Simulation summary

At the r2SCAN level, ZnTi4N3 (P6_3/mmc) shows a crystal density of 5.53 g/cc, a formation energy with respect to competing phases of 26 meV atom⁻¹, a cohesive energy of the solid of 5.87 eV per atom and a density of states at the Fermi level of 0.53 per eV per atom.

At the r2SCAN+rVV10 level, Al2BiSb (I-42d) shows a crystal density of 5.24 g/cc and a cohesive energy of the solid of 3.31 eV per atom.

According to r2SCAN, Rh2Ir (Cmcm) has a crystal density of 15.89 g/cc, a formation energy with respect to competing phases of 1 meV atom⁻¹, a cohesive energy of the solid of 6.02 eV per atom and a density of states at the Fermi level of 1.03 per eV per atom.

At the r2SCAN level, LaTaN3 (P2_1/c) shows a crystal density of 8.79 g/cc, a formation energy with respect to competing phases of 59 meV atom⁻¹ and a cohesive energy of the solid of 6.62 eV per atom.